First-principles data

[r²SCAN] Ni2 Si4 Y3 (C2/m, #12): volume = 17.7 Å^3/atom
[r²SCAN] Au3 Bi1 Mg4 (R-3m, #166): volume = 20.1 Å^3/atom
[r²SCAN+rVV10] K1 Rb1 S2 Se1 Si1 (C2/m, #12): volume = 29.1 Å^3/atom
[r²SCAN] Cr1 Pd9 Sn2 (P4/mmm, #123): volume = 15.6 Å^3/atom
[r²SCAN] As1 La2 Ni3 (Fmmm, #69): volume = 20.0 Å^3/atom
[r²SCAN] Mg2 Y1 Zn10 (Fmmm, #69): volume = 16.3 Å^3/atom
[r²SCAN] ordered BaZn2Ge0.5Si1.5 (P-4m2, #115): volume = 20.8 Å^3/atom
[r²SCAN] Pd3 Pt1 Y4 (Pmm2, #25): volume = 22.3 Å^3/atom